Calculated properties

Q: What does MACE-MPA-0+D3(BJ) (machine-learned potential) give for an atomically thin sheet of SnPt2S3Se3 [Cm] (layer count 2)?
A: The cleavage energy is 0.6 J/m2.

Task: estimate the PBE result for substitutional cadmium on the gallium site (Cd_Ga) in ordered Ga0.5Al1.5O3 [R3] (1-in-4 replacement).
Answer: net spin moment of the cell 1 μB and largest spin moment on one atom 0.103 μB

Q: What does PBE give for an atomically thin sheet of ordered Hf0.5Zr0.5S1.5Te0.5 [Cm] (layer number N = 1) (remark: doubtful)?
A: The work function is 5.0 eV.

Q: What does PBE give for Sn3GeSi2 [Imm2]?
A: The lattice constant a is 4.296 Å, the lattice constant b is 4.329 Å, the lattice constant c is 18.45 Å, the density is 4.693 g/cm³, the mean distance to the nearest neighbour is 2.601 Å and the shortest distance between two atoms other than H is 2.517 Å.

Q: What does PET-MAD-S 1.6 (machine-learned potential) give for an atomically thin sheet of WMo2ReS8 [Pm] (layer number N = 1) (remark: doubtful: it includes the strain energy of another functional's geometry)?
A: The formation energy is -0.8 eV/atom.

Q: What does PBE give for the (111) surface of Cs2SnI6 [Fm-3m] (13.9 Å film)?
A: The surface energy is 0.0 J/m2.

Q: What does r2SCAN give for the (110) face of SrB6 (strontium hexaboride) [Pm-3m] (thickness t = 11.8 Å)?
A: The surface energy is 3.0 J/m2.

Q: What does SevenNet-0 (machine-learned potential) give for ordered Sn0.5Si0.5O2 [P2_1]?
A: The elastic Debye temperature is 343.0 K.

Q: What does PBEsol give for the (001) face of Th2CeO6 [Immm] (thickness t = 5.8 Å)?
A: The ionization potential is 4.2 eV.

Task: estimate the PBE result for a neutral vacant oxygen site (Va_O) (4-fold site) in HfO2 (hafnium oxide) [Pca2_1] (O-rich case, periodic cell with 24 atoms) (remark: doubtful).
Answer: formation energy 6.2 eV

Q: What does PBEsol give for the (101) surface of BeTa2 [I4/mcm] (7.5 Å film)?
A: The work function is 4.1 eV.

Task: estimate the PBEsol result for the (110) face of RuIrCo3 [I4mm] (thickness t = 3.7 Å).
Answer: work function 5.1 eV

Task: estimate the PBE0@PBE result for the (110) face of chalcopyrite magnesium silicon nitride [I-42d] (thickness t = 9.8 Å).
Answer: ionization potential 6.6 eV

Task: estimate the LDA result for ordered Al0.125Ga0.875P0.875Sb0.125 [Cm] (remark: doubtful: it includes the strain energy of another functional's geometry).
Answer: energy of mixing from Ga8P7Sb and Al8P7Sb in the Cm structure 4.331 meV/atom

Task: estimate the PBE result for CoPtGe2 [Pmn2_1] (remark: doubtful).
Answer: density of states within about 0.2 eV of the Fermi level 0.255 states/eV per atom

Q: What does PBEsol give for substitutional hydrogen on the oxygen site (H_O) (4-fold site) in YNbO4 (yttrium niobate) [P2/c] (1-in-16 replacement) (remark: doubtful: it includes the strain energy of another functional's geometry)?
A: The substitution energy is 5.1 eV.